DFT results

Formula & Space group & Theory & Mean F-band absorption energy E$_{abs}$ from time-dependent DFT [eV] & Lowest F-center absorption energy (TDDFT) [eV] & F-center band splitting (TDDFT) [eV] \\
\hline
Cs$_{2}$K$_{2}$OBr$_{2}$ & I4/mmm & TDDFT on the F centre (PBE0, in an embedded cluster) & 1.85 & 1.746 & 0.31 \\
Na$_{5}$BrCl$_{4}$ & R$\bar{3}$m & TDDFT on the F centre (PBE0, in an embedded cluster) & 2.89 & 2.60 & 0.44 \\
Sr$_{2}$OTe & P4/nmm & TDDFT on the F centre (PBE0, in an embedded cluster) & 2.23 & 2.10 & 0.39 \\
K4MgBr6 & R-3c & TDDFT on the F centre (PBE0, in an embedded cluster) & 2.61 & 2.285 & 0.59 \\
Li$_{5}$BrCl$_{4}$ & R$\bar{3}$m & TDDFT on the F centre (PBE0, in an embedded cluster) & 3.37 & 2.97 & 0.60 \\
SrCaS2 & P4/mmm & TDDFT on the F centre (PBE0, in an embedded cluster) & 2.63 & 2.49 & 0.40 \\
neighborite (NaMgF$_{3}$) & - & TDDFT on the F centre (PBE0, in an embedded cluster) & 5.00 & 4.783 & 0.51 \\
Cs$_{2}$MgCl$_{4}$ & I4/mmm & TDDFT on the F centre (PBE0, in an embedded cluster) & 2.52 & 2.23 & 0.44 \\
Mg5SeS4 & I4/mmm & TDDFT on the F centre (PBE0, in an embedded cluster) & 3.17 & 3.17 & 0.00 \\
Ca$_{2}$MgO$_{3}$ & P$\bar{3}$m1 & TDDFT on the F centre (PBE0, in an embedded cluster) & 3.86 & 3.64 & 0.33 \\
K3I2Br & P-3m1 & TDDFT on the F centre (PBE0, in an embedded cluster) & 2.09 & 1.95 & 0.22 \\
Cs$_{6}$OBr$_{4}$ & R$\bar{3}$c & TDDFT on the F centre (PBE0, in an embedded cluster) & 1.73 & 1.56 & 0.41 \\
Cs$_{2}$CaCl$_{4}$ & I4/mmm & TDDFT on the F centre (PBE0, in an embedded cluster) & 2.22 & 2.096 & 0.37 \\
Sr$_{2}$OS & P4/nmm & TDDFT on the F centre (PBE0, in an embedded cluster) & 2.38 & 2.13 & 0.75 \\
aluminate sodalite Ca$_{4}$Al$_{6}$O$_{12}$Te & - & TDDFT on the F centre (PBE0, in an embedded cluster) & 2.42 & 2.421 & 0.00 \\
Rb$_{6}$SeI$_{4}$ & R$\bar{3}$c & TDDFT on the F centre (PBE0, in an embedded cluster) & 1.57 & 1.38 & 0.39 \\
BaSr3O4 & Pm-3m & TDDFT on the F centre (PBE0, in an embedded cluster) & 3.13 & 3.13 & 0.00 \\
orthorhombic KMgCl$_{3}$ & - & TDDFT on the F centre (PBE0, in an embedded cluster) & 3.46 & 2.842 & 0.97 \\
KNaO & P4/nmm & TDDFT on the F centre (PBE0, in an embedded cluster) & 3.42 & 3.34 & 0.12 \\